First-principles data

tetragonal TiAl(101)/cubic BeS(110) junction by r2SCAN+rVV10 (remark: this method failed a lab check: work of separation) -> work of separation 1.30 J/m²
junction between GaSb and InAsSb (Sb fraction 0.3125), pseudomorphic on InAs(110) by HSE06 with spin–orbit coupling -> conduction band offset of InAs0.6875Sb0.3125 with respect to GaSb -0.765 eV, valence band offset of GaSb with respect to InAs0.6875Sb0.3125 0.225 eV, computed energy gap of GaSb 0.619 eV, computed energy gap of InAs0.6875Sb0.3125 0.079 eV
hexagonal BN(0001)/cubic Ir(111) junction by r2SCAN+rVV10 (remark: an idealized interface; this method failed its lab check) -> reciprocal of the frozen-ion interface capacitance per unit area -0.2 m²/F, interface contribution to EOT (frozen ions) -0.1 Å
trigonal Ni2In3(0001)/tetragonal BaSe3(100) junction by r2SCAN+rVV10 -> d_min (film–substrate) 2.46 Å, interface dipole barrier -1.43 eV
junction between SrSn0.5Ti0.5O3 and AgTaO3, pseudomorphic on PrScO3(001) by a dielectric-dependent hybrid with spin–orbit coupling (remark: this method failed a lab check: barrier for electrons) -> conduction band offset of AgTaO3 with respect to SrSn0.5Ti0.5O3 -0.928 eV
amorphous Y2O3 on SiGe by dielectric-dependent PBE0 (remark: a learned potential made the glass; this method failed its lab check) -> computed gate dielectric bandgap 5.463 eV
hexagonal Ru(0001)/hexagonal NbSi2(0001) junction by r2SCAN+rVV10 -> work of separation 5.53 J/m², d_min (film–substrate) 2.48 Å, CPD 0.96 eV
Sb on Si(110) by r2SCAN meta-GGA -> specific interfacial energy 0.51 J/m²
cubic TiN(100) contact to hexagonal BN(0001) by r2SCAN+rVV10 with HSE06 band edges (remark: this method failed a lab check: a barrier's change between two metals on one substrate) -> n-type SBH 1.40 eV, p-type SBH 4.12 eV
junction between InP and In0.6875Al0.3125As0.875P0.125, pseudomorphic on InP(001) by HSE06 with spin–orbit coupling -> conduction band offset of In0.6875Al0.3125As0.875P0.125 with respect to InP 0.013 eV, valence band offset of InP with respect to In0.6875Al0.3125As0.875P0.125 -0.285 eV, computed energy gap of InP 1.384 eV, computed energy gap of In0.6875Al0.3125As0.875P0.125 1.113 eV
AlZr on amorphous HfO2 by r2SCAN with HSE06 band edges (remark: a learned potential made the glass; doubtful) -> p-type SBH 4.405 eV
NbGa3 on 4H-SiC(0001) by r2SCAN with HSE06 band edges (remark: this method failed its lab check) -> n-type SBH 0.95 eV, p-type SBH 2.19 eV
tetragonal WSi2(110)/hexagonal ZnS(0001)A [4H polytype] junction by r2SCAN+rVV10 -> d_min (film–substrate) 2.18 Å, interface dipole barrier -1.50 eV
substitutional N on the C site at the Ti3SiC2(0001)/4H-SiC(0001) interface, 2D concentration of 3.05×10¹⁴ atoms per cm² by HSE06 hybrid DFT (remark: the reference site may not be converged; an idealized interface; the same calculation in r2SCAN failed its lab check on Si and Ge) -> E_seg (bulk 4H-SiC → interface) -1.99 eV, impurity segregation energy (interface minus bulk Ti3SiC2) -0.07 eV, impurity energy difference between bulk Ti3SiC2 and bulk 4H-SiC, E(Ti3SiC2) − E(4H-SiC) -1.92 eV
Bi3Zr on amorphous HfO2 by r2SCAN meta-GGA (remark: a learned potential made the glass; this method failed a lab check: effective work function on HfO₂) -> effective work function 3.827 eV
hexagonal Ti(0001)/rhombohedral B6P(0001) junction by r2SCAN+rVV10 (remark: this method failed a lab check: work of separation) -> work of separation 5.51 J/m²